Simulation summary

Nb₂VRh [P4/mmm] | DFT-PBEsol | elastic modulus C13 169.0 GPa | elastic modulus C33 319.7 GPa | elastic modulus C44 46.01 GPa | ν_H 0.393 | polycrystalline longitudinal elastic wave velocity v_l 5.567 km/s | polycrystalline shear wave velocity 2.336 km/s
CoRu₃Ni₄ [P4/mmm] | DFT-r2SCAN (remark: doubtful: the cell isn't fully relaxed) | elastic modulus C13 240.7 GPa | elastic modulus C33 255.8 GPa | elastic modulus C44 169.6 GPa | maximum site-projected spin moment 2.039 μB | ν_H 0.377 | polycrystalline longitudinal elastic wave velocity v_l 5.652 km/s
ZrIn2Ga [P4/mmm] | DFT-PBEsol | elastic modulus C13 68.22 GPa | elastic modulus C33 124.7 GPa | elastic modulus C44 45.77 GPa | Drude ħω_p (rms average over x, y and z) 5.416 eV | in-plane Drude plasma frequency 5.556 eV | unscreened plasma frequency along c 5.123 eV
B2CS [I-42d] | DFT-PBEsol | elastic modulus C13 108.1 GPa | elastic modulus C33 478.5 GPa | elastic modulus C44 249.2 GPa | ν_H 0.130 | polycrystalline longitudinal elastic wave velocity v_l 12.79 km/s | polycrystalline shear wave velocity 8.340 km/s
BaCaMg [I4mm] | DFT-PBEsol | elastic modulus C13 14.80 GPa | elastic modulus C33 23.06 GPa | elastic modulus C44 15.92 GPa | Drude ħω_p (rms average over x, y and z) 3.141 eV | in-plane Drude plasma frequency 3.223 eV | unscreened plasma frequency along c 2.971 eV
BaIrGe₂ [R3̄m] | DFT-PBEsol | elastic modulus C13 53.24 GPa | elastic modulus C33 99.47 GPa | elastic modulus C44 45.12 GPa | ν_H 0.323 | polycrystalline longitudinal elastic wave velocity v_l 3.852 km/s | polycrystalline shear wave velocity 1.970 km/s
Ta₂CO [P3m1] | DFT-PBEsol | elastic modulus C13 177.9 GPa | elastic modulus C33 458.1 GPa | elastic modulus C44 64.06 GPa | Drude ħω_p (rms average over x, y and z) 2.015 eV | in-plane Drude plasma frequency 2.219 eV | unscreened plasma frequency along c 1.530 eV
MgCd₄Hg₃S₈ [P3m1] | DFT-PBEsol | elastic modulus C13 44.03 GPa | elastic modulus C33 92.61 GPa | elastic modulus C44 14.27 GPa | ν_H 0.373 | polycrystalline longitudinal elastic wave velocity v_l 3.835 km/s | polycrystalline shear wave velocity 1.724 km/s
D022 MoNi3 [I4/mmm] | DFT-PBEsol | elastic modulus C13 204.4 GPa | elastic modulus C33 364.7 GPa | elastic modulus C44 152.4 GPa | ν_H 0.318 | polycrystalline longitudinal elastic wave velocity v_l 6.397 km/s | polycrystalline shear wave velocity 3.305 km/s
InScZnO₄ [R3m] | DFT-PBEsol | elastic modulus C13 96.17 GPa | elastic modulus C33 227.2 GPa | elastic modulus C44 51.86 GPa | ν_H 0.347 | polycrystalline longitudinal elastic wave velocity v_l 6.448 km/s | polycrystalline shear wave velocity 3.118 km/s
Fe2Ga3 [P-3m1] | DFT-PBEsol | elastic modulus C13 41.89 GPa | elastic modulus C33 312.2 GPa | elastic modulus C44 54.45 GPa | maximum site-projected spin moment 1.957 μB | ν_H 0.284 | polycrystalline longitudinal elastic wave velocity v_l 5.223 km/s
VIr₂Rh [P4/mmm] | DFT-PBEsol | elastic modulus C13 230.3 GPa | elastic modulus C33 528.8 GPa | elastic modulus C44 266.1 GPa | ν_H 0.232 | polycrystalline longitudinal elastic wave velocity v_l 6.138 km/s | polycrystalline shear wave velocity 3.628 km/s
Sc₂MnNi₂Sn [P3̄m1] | DFT-PBEsol | elastic modulus C13 46.62 GPa | elastic modulus C33 193.6 GPa | elastic modulus C44 45.71 GPa | maximum site-projected spin moment 3.061 μB | ν_H 0.308 | polycrystalline longitudinal elastic wave velocity v_l 4.450 km/s
Mg2SeTe [R-3m] | WC | elastic modulus C13 31.07 GPa | elastic modulus C33 97.56 GPa | elastic modulus C44 38.36 GPa | ν_H 0.223 | polycrystalline longitudinal elastic wave velocity v_l 4.737 km/s | polycrystalline shear wave velocity 2.827 km/s
Nb6Mn4CoPd [I4/mmm] | DFT-PBEsol | elastic modulus C13 184.0 GPa | elastic modulus C33 300.9 GPa | elastic modulus C44 68.70 GPa | maximum site-projected spin moment 1.096 μB | ν_H 0.358 | polycrystalline longitudinal elastic wave velocity v_l 5.883 km/s
SrAg₂Se₂ [P3̄m1] | vdW-DF2 | elastic modulus C13 28.96 GPa | elastic modulus C33 64.24 GPa | elastic modulus C44 8.30 GPa | ν_H 0.357 | polycrystalline longitudinal elastic wave velocity v_l 3.245 km/s | polycrystalline shear wave velocity 1.532 km/s
TiSi3C4 [P3m1] | DFT-PBEsol | elastic modulus C13 83.85 GPa | elastic modulus C33 450.2 GPa | elastic modulus C44 38.37 GPa | ν_H 0.306 | polycrystalline longitudinal elastic wave velocity v_l 9.767 km/s | polycrystalline shear wave velocity 5.166 km/s
Ca2Li2SeTeF2 [P4mm] | DFT-HSE06 | elastic modulus C13 30.25 GPa | elastic modulus C33 78.28 GPa | elastic modulus C44 25.80 GPa | ν_H 0.261 | polycrystalline longitudinal elastic wave velocity v_l 4.778 km/s | polycrystalline shear wave velocity 2.717 km/s
Mg2CdZnO4 [P3m1] | DFT-PBEsol | elastic modulus C13 91.79 GPa | elastic modulus C33 183.0 GPa | elastic modulus C44 30.33 GPa | ν_H 0.367 | polycrystalline longitudinal elastic wave velocity v_l 5.915 km/s | polycrystalline shear wave velocity 2.709 km/s
Ti₂ZnGa [P4/mmm] | DFT-HSE06 | elastic modulus C13 95.78 GPa | elastic modulus C33 162.7 GPa | elastic modulus C44 106.5 GPa | ν_H 0.287 | polycrystalline longitudinal elastic wave velocity v_l 5.676 km/s | polycrystalline shear wave velocity 3.103 km/s
InAlS3 [R3c] | DFT-PBEsol | elastic modulus C13 52.05 GPa | elastic modulus C33 137.6 GPa | elastic modulus C44 34.27 GPa | ν_H 0.306 | polycrystalline longitudinal elastic wave velocity v_l 5.856 km/s | polycrystalline shear wave velocity 3.097 km/s
Sr₂BaAl [P4mm] | DFT-PBEsol | elastic modulus C13 12.29 GPa | elastic modulus C33 20.93 GPa | elastic modulus C44 13.43 GPa | ν_H 0.228 | polycrystalline longitudinal elastic wave velocity v_l 3.052 km/s | polycrystalline shear wave velocity 1.812 km/s
In3Ga2Al2P7 [I-4m2] | DFT-PBEsol | elastic modulus C13 58.91 GPa | elastic modulus C33 113.2 GPa | elastic modulus C44 51.64 GPa | ν_H 0.278 | H_V (empirical estimate) 6.074 GPa | polycrystalline longitudinal elastic wave velocity v_l 5.713 km/s
TaCrSiC₃ [P3m1] | DFT-HSE06 | elastic modulus C13 105.6 GPa | elastic modulus C33 365.1 GPa | elastic modulus C44 44.29 GPa | maximum site-projected spin moment 2.345 μB | ν_H 0.314 | polycrystalline longitudinal elastic wave velocity v_l 6.586 km/s